Computed values

At the HSE06 hybrid DFT level, a (110) film of TiRh8 (about 11 Å thick ({100} on the underlying cubic axes), with Pd for the outermost Rh) shows a density of states within about 0.2 eV of the Fermi level of 0.582 states/eV per atom.

According to DFT (PBEsol), a neutral copper-on-antimony antisite defect (site 3 of 3) in strontium silver copper antimonide Sr2AgCu3Sb4 (No. 115) (40-atom cell, μi = μi(pure element)) has a formation energy of 1.86 eV.